Calculated properties

We ran r2SCAN on niobium hemicarbide (Nb$_2$C) in P$\bar{3}$m1, #164 and found that its electronic density of states near the Fermi level (within about 0.4 eV) is 0.421 states/eV per atom.

When Ni$_2$AlSiGe$_2$ in P1, #1 is calculated with SG4, the electronic density of states near the Fermi level (within about 0.4 eV) is 0.253 states/eV per atom.

When MoAsP in Pca2$_1$, #29 (superlattice period 2 + 2) is calculated with OFR2, the electronic density of states near the Fermi level (within about 0.4 eV) is 0.248 states/eV per atom.

We ran LDA on ZnGaPO in Pmc2$_1$, #26 and found that its electronic density of states near the Fermi level (within about 0.4 eV) is 0.132 states/eV per atom.